First-principles data

| formula | symmetry | system | method | remark | result |
|---|---|---|---|---|---|
| tetragonal P42/nmc HfO$_{2}$ with Pb substituting 6.25% of the cation sites and charge-compensating vacancies on 3.12% of the O sites | - | zero stress, one Hf$_{30}$Pb$_{2}$O$_{62}$ special quasirandom structure (SQS) | r²SCAN | not checked against measurements; the tetragonal cell is distorted, and is tetragonal only on average | smallest of the three pseudocubic lattice parameters 5.111 Å; intermediate pseudo-cubic cell parameter 5.123 Å; largest of the three pseudocubic cell lengths 5.179 Å |
| a free-standing (111) film of 5 cation layers cut from non-polar orthorhombic (Pbcn) HfO2 | - | indexed on a 4.9 × 5.7 × 5.2 Å cell, with 2 H2O taken up on each face per 48 Å² cell | r2SCAN+rVV10 | not checked against measurements; sensitive to the arrangement of H; the k-mesh can miss a band edge | electron affinity from the bulk CBM, averaged over both surfaces 2.38 eV |
| the gas-phase dissociation acnac → CH3C(O)CHC(CH3)NCH2 + H | - | parent molecule: the neutral radical of the 4-methylamino-3-penten-2-onato ligand | CCSD(T)//ωB97X-D3(BJ) | not checked against measurements | bond dissociation energy at 0 K 1.88 eV |
| the reaction H2* → 2 H* on Ru(0001) precovered with 1.3 (EtCp) per nm² | - | 1.59 nm² cell | optB88-vdW//rev-vdW-DF2 | not checked against measurements; an adsorbed state may be short-lived | reaction energy E$_{rxn}$, non-interacting separate adsorbates -0.60 eV |
| gaseous SnCl3(SMe)⁻ | - | doublet, anion of: trichloro(methanethiolato)tin | ωB97X-D3(BJ) | - | ZPVE 1.146 eV |
| W | Im-3m, No. 229 | Cu$_{\mathrm{W}}$ | r2SCAN + defect scattering theory | spin-orbit coupling would change it | specific residual resistivity (dilute limit) 8.39 μΩ cm per at.% |
| a-InGaZnO$_{4}$ (cooling rate 3 K/ps) | - | O atom (bonded to 1 In, 1 Ga and 1 Zn; 3.99 Å from the defect) at an O vacancy holding one H (charge -1; as H on metal; the missing O was bonded to 2 In, 1 Ga and 1 Zn; nearest metals In at 1.3 Å, In at 2.1 Å, Ga at 2.3 Å, Zn at 2.7 Å and Ga at 3.4 Å) | r²SCAN | such values missed their lab check; a learned potential made the glass; metals trap two of the electrons, and in HSE06 such forms are almost never as stable as charge +1 | nuclear quadrupole coupling constant C_Q of ¹⁷O 3.64 MHz; quadrupole asymmetry parameter η 0.67 |
| amorphous SiO$_{2}$ surface bearing 4.1 OH groups per nm² | - | reaction Hhfac → hfac* + H* (by O-H scission, opening one of the surface's Si-O bonds; Hhfac = hexafluoroacetylacetone (enol)), supercell area 1.45 nm², p$_{gas}$ = 10 Pa | transition-state theory on HSE06-D3(BJ)//r2SCAN+rVV10 | r2SCAN+rVV10 missed its lab check on sticking probabilities; one patch of a glass that a learned potential made; the product can fall back, so it assumes a further step that takes 1 s; the slab has a lower form; with estimated vibrations | log10 of the site-normalised net rate (s⁻¹) at 150 °C, parallel reactions not considered -13.9; log10 of the site-normalised net rate (s⁻¹) at 250 °C, parallel reactions not considered -14.4; log10 of the site-normalised net rate (s⁻¹) at 350 °C, parallel reactions not considered -14.8; log10 of the site-normalised net rate (s⁻¹) at 450 °C, parallel reactions not considered -15.0 |
| vapor-phase ligand metathesis of HfI$_{4}$ with Al(CH$_{3}$)$_{3}$ giving Hf(CH$_{3}$)I$_{3}$ and Al(CH$_{3}$)$_{2}$I | - | - | PW6B95-D3(BJ)//ωB97X-D3(BJ) | not checked against measurements; a lower saddle may exist; one step's saddle wasn't found in DFT | ΔH$_{TS}$ (298 K, singlet, step 2 of 2, vs. separated reactants) -2.4 kJ mol⁻¹ |
| Ti in place of one Si atom 5.0 Å below the Ni/Si-terminated NiSi(010) surface | - | axes b < a < c | rev-vdW-DF2 | this method missed its lab check on pure metals | formation energy of substitutional Ti on the Si site (referenced to the elemental solids) 0.74 eV |
| cleavage of the Sn–O bond by aqueous HF$_{2}$⁻ in the Sn(OH)$_{3}$-OSn(OH)$_{3}$ cluster model of SnO$_{2}$ | - | no further explicit waters, etchant at 1 mol/L, a path on which the metal first binds the new group | PBE0-D3(BJ)/SMD//B3LYP-D4 | this method missed its lab check; the metal has fewer neighbors than in many solids, so may react far more easily than its film; the metal may hold too few waters; with so few waters the separated reactants lie too high, so the etchant seems too reactive; ωB97M-V's barriers on metals are below measured ones; forms with a further bridge, which can be much lower, were left out | ΔG‡(25 °C, largest rise from reactants or any earlier minimum, incl. off-path) 93.0 kJ mol⁻¹; log10(k$_{Eyring}$/s⁻¹) per bond at 25 °C with 1 mol/L etchant -3.5 |
| ZB GaAs | - | Al$_{\mathrm{i}}$, in the q = +1 charge state | r²SCAN | - | on-site IFC of Al (softest axis) 7.6 eV/Å²; intermediate principal value of the onsite force-constant tensor Φ$_{ii}$ of the aluminum atom 7.6 eV/Å²; on-site force constant of Al along the stiffest direction 12.2 eV/Å² |
| pyridine adsorbed on bare RuO2(110) | - | 0.85 intact molecules per nm² | rev-vdW-DF2 | - | shortest bond length between an N atom of the adsorbate and an Ru atom of the surface 2.13 Å |
| MgO | Fm-3m | Ge on Mg's site, in its lowest form at each charge | HSE06 | not checked against measurements | defect relaxation volume in charge state +2 at E$_{F}$ = E$_{VBM}$ 1.2 Å³; relaxation volume (charge state +2, electron reservoir at the CBM) 21.8 Å³; change in formation energy per unit tensile biaxial strain in the (001) plane for charge state +2 with the Fermi level at the valence band maximum -17 meV/%; dE^f/dε under [110] uniaxial tension, charge state +2, E$_{F}$ = E$_{V}$ -8 meV/% |
| (0001)-oriented wurtzite Al$_{0.67}$Sc$_{0.33}$N between shorted (111)-oriented platinum electrodes | - | 16 cation planes thick, ordered alloy with zigzag chains of the rarer cation, fcc Pt strained to fit the film, abrupt single-domain model, at the interface that the polarization points away from | r2SCAN+rVV10 | not checked against measurements | areal number density of film Al to electrode Pt contacts 21.7 per nm²; shortest Al(film)–Pt(electrode) distance 3.01 Å; average Al(film)–Pt(electrode) contact distance 3.05 Å |
| gaseous Zr(NH2)(NMe2) | - | name: amido(dimethylamido)zirconium | B2GP-PLYP-D3(BJ)//ωB97X-D3(BJ) | not checked against measurements; spin-contaminated | vertical detachment energy of the anion 0.46 eV |
| rutile-type TiO$_{2}$ with 2 substitutional Y on the Ti sublattice and 1 vacancy on the O sublattice per 8-formula-unit cell | - | film orientation: (001), biaxial strain: 0%, configuration: lowest-energy found, space group: Imm2, axes: ideal rutile (a ≤ b) | LDA | not checked against measurements | unit cell parameter a 4.704 Å; lattice parameter b 4.704 Å; unit-cell edge length c 3.105 Å; V$_{f}$.u. 34.18 Å³; greatest deviation of any interaxial angle from 90° 5.9 ° |
| diamond cubic Si | - | nearest-neighbor Li$_{\mathrm{i}}$–B$_{\mathrm{Si}}$ pair, charge 0, C3v symmetry, local vibrational mode: the highest of 2, mainly a stretch of Si-B | PBEsol at r2SCAN's lattice | - | harmonic vibrational frequency (64-site supercell, single k-point) 635 cm-1 |
| InGaZnO$_{4}$ (R3m) doped with zirconium to 7.7×10²⁰ atoms/cm³ (6.25% of the gallium sites) | - | crystal with Ga and Zn in separate layers, periodic array of neutral dopants, at the undoped r2SCAN lattice, site symmetry 3m | r²SCAN | not checked against measurements | average bond length around Zr 2.023 Å; shortest nearest-neighbour bond length at the zirconium atom 1.991 Å; longest Zr nearest-neighbor bond length 2.078 Å; displacement of the Zr atom from its ideal lattice site 0.02 Å; mean radius R$_{1}$ of the replaced atom's first coordination shell in the dopant-free host 1.932 Å |
| amorphous Si$_{3}$N$_{4}$ surface terminated with 4.3 NH$_{2}$ and 4.3 NH per nm² | - | etch step (*N)2SiF2 + H2O(g) → (*N)SiF2(OH) + *NH (H2O breaking the Si-N back bond; once the site has reacted with 1 HF), Si center, neighbors before reaction F (1.59 Å), F (1.61 Å), N (1.73 Å) and N (1.75 Å), scission of the 1.73 Å bond, 1.16 nm² cell | transition-state theory on HSE06-D3(BJ)//r2SCAN+rVV10 | r2SCAN+rVV10 missed its lab check on barriers; its edge-sharing tetrahedra may be unusually reactive; one patch of a glass that a learned potential made; one site of one small amorphous model; the surface is metastable, as it has a lower form | log₁₀[r(1 Torr, 25 °C)/s⁻¹] for reaction from the gas phase (r per free site) -18.6; log₁₀[r(1 Torr, 250 °C)/s⁻¹] for reaction from the gas phase (r per free site) -9.9; log₁₀[r(1 Torr, 600 °C)/s⁻¹] for reaction from the gas phase (r per free site) -5.1; log10(k/s⁻¹) for barrier crossing from the adsorbed state at 25 °C -15.5; log10(k/s⁻¹) for barrier crossing from the adsorbed state at 250 °C -3.8; log10(k/s⁻¹) for barrier crossing from the adsorbed state at 600 °C 2.4 |
| AlI$_{2}$* → AlI* + I* on Cu(111) | - | - | optB88-vdW//rev-vdW-DF2 | the same calculation in rev-vdW-DF2 missed its lab check; the saddle has no imaginary mode on a rigid slab; the top lies below the separated reactants or products | activation barrier relative to the adsorbed reactant -0.01 eV |
| isolated iridium adatom on the (0001) surface of cobalt subjected to 3% tensile biaxial strain | - | - | transition-state theory on RPBE | not checked against measurements | single-path hopping rate in the most favourable direction at 25 °C 5.2e+09 s⁻¹; single-path hopping rate in the most favourable direction at 100 °C 1.7e+10 s⁻¹; single-path hopping rate in the most favourable direction at 250 °C 6.8e+10 s⁻¹ |
| bare m-ZrO$_{2}$(-111) surface | - | ordered monolayer of the amine C4H11N (R-NH2 → RNH2*, R = butyl), 2-molecule cell, 4.51 molecules/nm² | r2SCAN+rVV10 on rev-vdW-DF2 geometries | this kind of calculation missed its lab check; such changes were mostly too negative | ΔWF upon coating (vacuum-level offset, band bending not included) -2.51 eV |
| isolated Ru adatom on Ta(110) with 25% Pd in the top layer | - | - | RPBE | not checked against measurements; the added element's arrangement is assumed | E$_{d}$ (hopping, easiest direction) 1.123 eV; exchange diffusion barrier with a surface atom 1.012 eV |
| formation of the GeF$_{2}$(NH$_{2}$)⁺/NH$_{2}$⁻ ion pair in electron collisions with free GeF$_{2}$(NH$_{2}$)$_{2}$ molecules | - | - | r2SCAN-D4//ωB97X-D3(BJ) | not checked against measurements | E$_{th}$ (thermochemical, 0 K) 11.60 eV |
| solution-phase reaction HF + Si(OH)$_{2}$(GeH$_{3}$)$_{2}$ → SiF(OH)$_{2}$(GeH$_{3}$) + GeH$_{4}$ (solvent: water) | - | 1 molar in pure water, molecules treated as undissociated, explicit solvent omitted | ωB97M-V/SMD//B3LYP-D4 | checked against only a few measurements; the continuum hydrates HF too weakly | Gibbs free energy change for the reaction at 25 °C -146.1 kJ mol⁻¹; electronic energy change of the reaction -138.9 kJ mol⁻¹ |
| single water molecule incorporated molecularly or as two hydroxyl groups in amorphous indium gallium zinc oxide (In:Ga:Zn = 2:1:3) | - | at a site beside a void where it rests at charge 0 as two hydroxyls, with O bonded to Ga at 2.02 Å, In at 2.12 Å, and O bonded to Ga at 1.89 Å, Zn at 2.06 Å, In at 2.43 Å | HSE06 (relaxed in HSE06) | a learned potential made the glass; not checked against measurements, and a related check on crystals missed; one site in one model | energy of two hydroxyls relative to the intact molecule -0.53 eV |
| isolated neutral Cl–Kr atom pair | - | lowest-lying state found, central collision (b = 0), energy in the centre-of-mass frame | scalar-relativistic CCSD(T) | not checked against measurements | internuclear separation at closest approach for E = 1 eV 2.305 Å; internuclear separation at closest approach for E = 3 eV 2.019 Å; internuclear separation at closest approach for E = 10 eV 1.684 Å; internuclear separation at closest approach for E = 30 eV 1.361 Å; internuclear separation at closest approach for E = 100 eV 1.057 Å; internuclear separation at closest approach for E = 300 eV 0.780 Å |
| Ta-for-Ti substitution in amorphous TiSi | - | site-averaged | RPBE on r2SCAN geometries | not checked against measurements; a learned potential made the glass; sites were chosen for an easy hop of the host's atom | binding energy with an adjacent titanium vacancy, positive when binding is favorable 0.00 eV; ΔE‡ for the hop into a neighboring Ti vacancy 1.12 eV; difference in vacancy-mediated diffusion activation energy from Ti self-diffusion, taken as barrier difference less vacancy binding energy 0.29 eV |
| calcium fluoride CaF$_{2}$ | Fm-3m, No. 225 | CaF2 prototype, tensile axis ∥ [100], all other σ$_{ij}$ = 0 | r²SCAN | past the first instability in r2SCAN | min. F-F distance at max. stress (neighbors defined at zero strain) 2.73 Å; max. F-F interatomic distance at max. stress (zero-strain neighbor list) 4.08 Å; shortest Ca–F bond length at peak stress among bonds present in the unstrained crystal 2.81 Å; longest Ca-F distance at maximum stress among pairs that are neighbours in the undeformed lattice 2.81 Å |
| In-Ga-O in the amorphous phase (In:Ga at. ratio 1:1) | - | In atom (bonded to 6 O at 2.09 to 2.34 Å), undefected host, quenched structure no. 3 | r2SCAN with semicore states | such values missed their lab check, which had only other elements; a learned potential made the glass | C_Q (e²qQ/h) of ¹¹⁵In -216 MHz |
| In-Ga-Zn oxide (amorphous, 2:1:1 metal atomic ratio) | - | Zn atom (bonded to 4 O at 1.92 to 2.06 Å), undefected host, quenched structure no. 2 | r²SCAN | such values missed their lab check; a learned potential made the glass | ⁶⁷Zn C_Q -15.0 MHz; quadrupole asymmetry parameter η 0.77 |